First-principles data

We ran HSEsol on a (010)-oriented CaYCu2Ga4 surface (space group No. 38) (10.6 Å thick) (remark: doubtful: it includes the strain energy of another functional's geometry) and found that its surface energy is 1.36 J/m2.
When the (100) surface of AgCuIn2Te4 (space group I-42m) (12.6 Å film) is calculated with GGA-PBEsol, the surface energy is 0.69 J/m2.
We ran r²SCAN on the (101) surface of SrCo2Sb2 (space group I4/mmm) (4.0 Å film) and found that its surface energy is 0.66 J/m2.
We ran GGA-PBEsol on a (11-20)-oriented LaYSeS surface (space group No. 160) (4.0 Å thick) and found that its surface energy is 1.07 J/m2.
When a (11-20)-oriented AuSnAs surface (space group No. 156) (7.8 Å thick) is calculated with GGA-PBEsol, the surface energy is 0.72 J/m2.
When a (001)-oriented ScCuSe2 surface (space group No. 12) (11.7 Å thick) is calculated with HSE, the surface energy is 0.22 J/m2.
When a (100)-oriented MoAl4 surface (space group No. 87) (9.8 Å thick) is calculated with r²SCAN, the surface energy is 1.95 J/m2.
When a (110)-oriented Ba2EuReO6 surface (space group No. 225) (6.0 Å thick) is calculated with GGA-PBEsol (remark: not the ground state), the surface energy is 0.91 J/m2.
When a (001)-oriented Mn2Zn5 surface (space group No. 15) (10.2 Å thick) is calculated with PET-OMat-S (machine-learned potential) (remark: not the ground state), the surface energy is 1.28 J/m2.
We ran r²SCAN+SOC on a (100)-oriented BaAuIn2Si surface (space group No. 107) (9.2 Å thick) (remark: doubtful: it includes the strain energy of another functional's geometry) and found that its surface energy is 0.71 J/m2.
We ran HISS on the (10-10) surface of Mg2Ir3Sb (space group P-3m1) (15.3 Å film) (remark: doubtful: it includes the strain energy of another functional's geometry) and found that its surface energy is 1.69 J/m2.
We ran HSE on the (010) surface of Mg2Nb2O7 (space group C2/m) (4.4 Å film) and found that its surface energy is 0.76 J/m2.
When a (311)-oriented VPt3 surface (space group No. 221) (7.0 Å thick) is calculated with r²SCAN (remark: doubtful), the surface energy is 2.26 J/m2.
We ran PET-OMAD-S (machine-learned potential) on a (11-20)-oriented CsPbTlCl6 surface (space group No. 149) (14.4 Å thick) and found that its surface energy is 0.09 J/m2.
We ran LDA on the (110) surface of MoIr (space group P4/mmm) (5.8 Å film) (remark: doubtful: it includes the strain energy of another functional's geometry) and found that its surface energy is 3.74 J/m2.
We ran r²SCAN+SOC on a (001)-oriented Au3CuIn surface (space group No. 59) (15.6 Å thick) and found that its surface energy is 0.85 J/m2.